First-principles data

With r²SCAN, we obtain for Mg solute at the (11-21)[1-100] symmetrical tilt grain boundary in hcp Ru (segregation site: most open Ru, boundary area per solute atom = 0.84 nm²) (remark: this method missed its lab check) an E_seg vs. substitutional solute in bulk Ru (E_seg < 0: segregation favored) of -0.61 eV.